{"formula": "(110) intermetallic MoPt₂Cu surface", "sg": "#123", "case": "5.8 Å thick layer", "xc": "r2SCAN+SOC", "work function Φ [eV]": 4.96}
{"formula": "(100) intermetallic Ti₅WZn₂ surface", "sg": "#139", "case": "9.0 Å thick layer", "xc": "hybrid DFT (HSE06)", "work function Φ [eV]": 4.32}
{"formula": "(112̄0) InSc₄GeC₂ surface", "sg": "#187", "case": "8.2 Å thick layer", "xc": "DFT (LDA)", "work function Φ [eV]": 3.12}
{"formula": "SrZnIn2Sn", "sg": "I4mm", "case": "(100) surface, 9.5 Å film", "xc": "r2SCAN+D3(BJ)", "work function Φ [eV]": 3.95}
{"formula": "(010) ordered Rb₀.₅K₀.₅PtO₂ surface", "sg": "#38", "case": "11.8 Å thick layer", "xc": "r2SCAN+rVV10", "remark": "doubtful", "work function Φ [eV]": 3.75}
{"formula": "(001) intermetallic CoNi₂ surface", "sg": "#141", "case": "10.3 Å thick layer", "xc": "BEEF-vdW", "work function Φ [eV]": 4.87}
{"formula": "Ba₃Ti₂O₆ (barium titanium oxide)", "sg": "#139", "case": "(101) face, 11.7 Å thick layer", "xc": "HSEsol", "work function Φ [eV]": 1.99}
{"formula": "ZrNbSb", "sg": "Pnma", "case": "(100) surface, 3.7 Å film", "xc": "DFT (r2SCAN)", "work function Φ [eV]": 3.55}
{"formula": "(010) intermetallic Pd₃Au₄Cu surface", "sg": "#12", "case": "4.0 Å thick layer", "xc": "HISS", "work function Φ [eV]": 5.14}
{"formula": "(101̄0) intermetallic Mo₂Zn surface", "sg": "#164", "case": "19.1 Å thick layer", "xc": "DFT (LDA)", "work function Φ [eV]": 4.25}
{"formula": "Y₂CuSe (yttrium copper selenide)", "sg": "#63", "case": "(100) face, 3.9 Å thick layer", "xc": "hybrid DFT (HSE06)", "work function Φ [eV]": 2.84}
{"formula": "ScHfAg", "case": "(001) film, about 12 Å thick ({001} on the underlying tetragonal axes), with Y for the outermost Sc", "xc": "SOGGA", "work function Φ [eV]": 3.58}
{"formula": "intermetallic Co₂Pt₂NiAl", "case": "(010)-oriented film, thickness: approx. 7 Å, indexing: ordered cell, substitution: Fe for outermost Al", "xc": "HISS", "work function Φ [eV]": 4.52}
{"formula": "(110) intermetallic Y₄AgZn surface", "sg": "#123", "case": "5.0 Å thick layer", "xc": "r2SCAN+D3(BJ)-ATM", "work function Φ [eV]": 3.06}
{"formula": "SiTe", "sg": "#164", "case": "2D slab, layer count 4", "xc": "MS-PBEl", "work function Φ [eV]": 3.68}
{"formula": "MgIrAgIn", "sg": "F-43m", "case": "(110) surface, 6.8 Å film", "xc": "DFT (LDA)", "work function Φ [eV]": 4.63}
{"formula": "Ba₂Au₂SnAs (barium gold tin arsenide)", "sg": "#187", "case": "(112̄0) face, 9.2 Å thick layer", "xc": "hybrid DFT (HSE06)", "work function Φ [eV]": 3.41}
{"formula": "intermetallic Au₂Zn₂Al", "case": "(010)-oriented film, thickness: approx. 14 Å, indexing: ordered cell, substitution: Pd for outermost Au", "xc": "DFT (r2SCAN)", "remark": "doubtful: the cells may differ in a second way, such as a distortion that only some of them made, so their differences needn't come from the stated change", "work function Φ [eV]": 4.48}
{"formula": "(001) intermetallic Pd₅Au₂Zn₂ surface", "sg": "#12", "case": "11.3 Å thick layer", "xc": "r2SCAN+SOC", "work function Φ [eV]": 5.02}
{"formula": "(001) intermetallic YCo₄Sn₆ surface", "sg": "#121", "case": "4.6 Å thick layer", "xc": "r2SCAN+rVV10", "work function Φ [eV]": 4.69}
{"formula": "TiPtAu", "sg": "I4mm", "case": "(110) surface, 4.7 Å film", "xc": "TASK", "work function Φ [eV]": 4.16}
{"formula": "TiTa₂Ge₆ (titanium tantalum germanide)", "sg": "#21", "case": "(001) face, 20.2 Å thick layer", "xc": "hybrid DFT (HSE06)", "work function Φ [eV]": 4.34}
{"formula": "(101) intermetallic ZrRh₅Al₄ surface", "sg": "#123", "case": "8.7 Å thick layer", "xc": "r2SCAN+SOC", "work function Φ [eV]": 3.86}
{"formula": "Hf5In3", "case": "(110) film, about 11 Å thick ({100} on the underlying cubic axes), with Mg for the outermost In", "xc": "DFT (PBEsol)", "work function Φ [eV]": 3.88}